Computed values

G₀W₀@r2SCAN, before the exciton gives CdAg$_{2}$GeTe$_{4}$ (space group I$\bar{4}$) a calculated fundamental gap from G0W0 without electron–hole interaction of 0.78 eV. G₀W₀@r2SCAN, before the exciton gives CdAlSbS (space group Pmn21) a calculated fundamental gap from G0W0 without electron–hole interaction of 1.62 eV. G₀W₀@r2SCAN, before the exciton predicts that SnIn$_{2}$ZnO$_{6}$ (space group R3) has a calculated fundamental gap from G0W0 without electron–hole interaction of 3.32 eV. G₀W₀@r2SCAN, before the exciton gives AlGeSe (space group R-3m) a calculated fundamental gap from G0W0 without electron–hole interaction of 1.71 eV. G₀W₀@r2SCAN, before the exciton gives Ag2HgGeTe4 (space group I-4) a calculated fundamental gap from G0W0 without electron–hole interaction of 0.41 eV. G₀W₀@r2SCAN, before the exciton gives Ba3Sc2O6 (space group I4/mmm) a calculated fundamental gap from G0W0 without electron–hole interaction of 3.80 eV. G₀W₀@r2SCAN, before the exciton predicts that AuLaO$_{3}$ (space group Pbcm) has a calculated fundamental gap from G0W0 without electron–hole interaction of 3.69 eV. G₀W₀@r2SCAN, before the exciton gives Zr$_{3}$Ba$_{8}$Sb$_{4}$O$_{24}$ (space group I4/mmm) a calculated fundamental gap from G0W0 without electron–hole interaction of 5.59 eV. G₀W₀@r2SCAN, before the exciton predicts that TaAgCa$_{2}$O$_{6}$ (space group P2$_{1}$/m) has a calculated fundamental gap from G0W0 without electron–hole interaction of 1.98 eV. G₀W₀@r2SCAN, before the exciton predicts that Li$_{2}$ZrN$_{2}$ (lithium zirconium nitride) (space group P$\bar{3}$m1) has a calculated fundamental gap from G0W0 without electron–hole interaction of 2.93 eV.